## Y3CsAs2S2 (R-3m, no. 166)
r2SCAN results
average volume per atom: 27.0 Å3/atom

## Be4SrO5 (C2, no. 5)
r2SCANh results
ΔEf: -2.98 eV atom⁻¹

## Bi2O2Se (P-3m1, no. 164)
HSE06 results
calculated energy band gap: 2.01 eV

## H2TeO4 (P2_1/c, no. 14)
r2SCAN+rVV10 results
D_calc: 4.87 g/cm³
energy relative to the most stable decomposition products: -5 meV/atom
E_coh: 3.71 eV atom⁻¹